Computed values

| Formula | Space group | System | experiment | Functional | Remark | Result |
|---|---|---|---|---|---|---|
| Rh4Cu2In2BC | I4/mmm | +2.25% shear strain between [110] and [001] | - | r2SCAN | - | density of states within about 0.2 eV of the Fermi level 0.304 states/eV per atom; energy relative to the unstrained cell 0.553 meV/atom; shear stress 0.620 GPa |
| CuPt | Pmmn | - | - | PBEsol | - | formation energy -0.09 eV/atom |
| PdNb | P4/mmm | - | - | LDA | without LO-TO splitting | highest zone-center phonon 218 cm-1 |
| Al₃Ag₄MgCa₂ | P4̄m2 | - | - | HSE06 | - | volume 21.8 Å³/atom |
| TaYO₄ | Cmc2₁ | ε_[001] = -1.5%, uniaxial | - | r2SCAN | doubtful | electron effective mass 1.64 m_e |
| NiFe₅Mn₂ | Imm2 | - | - | PBEsol | - | lattice constant a 2.432 Å; lattice constant b 15.62 Å; lattice constant c 4.260 Å; density 9.192 g/cm³; mean distance to the nearest neighbour 2.378 Å |
| Cu₄NiRu₅ | P3m1 | - | - | r2SCAN | doubtful | volume 12.7 Å³/atom |
| SmKS₂ | R3̄m | - | a = 4.107, c = 21.76 Å (α-NaFeO2 type, X-ray diffraction) | PBEsol | - | lattice constant a 4.108 Å; lattice constant c 21.57 Å; density 4.008 g/cm³; mean distance to the nearest neighbour 2.887 Å |
| BiY2FeO6 | R3 | - | - | PBEsol | not the ground state | elastic constant C33 141.5 GPa; elastic constant C44 49.18 GPa; largest spin moment on one atom 3.824 μB; Poisson's ratio (Hill average) 0.347; longitudinal speed of sound in a polycrystal 5.547 km/s; transverse speed of sound in a polycrystal 2.686 km/s |
| Cu₂PbSiTe₄ | I222 | - | - | PET-OMat-S (machine-learned potential) | - | formation energy -0.07 eV/atom |
| Mo₂NbS₃Se₃ | P3m1 | ε_[11̄00] = -1%, uniaxial | - | LDA | - | calculated band gap 0.00 eV |
| Mg₂SnF₆ | P6̄2m | - | - | PBEsol | - | lowest optical phonon at the zone centre (negative if imaginary) 49.77 cm⁻¹; mean electronic relative permittivity 2.586; long-wavelength refractive index (mean over directions) 1.608; birefringence (extraordinary less ordinary index) 0.023 |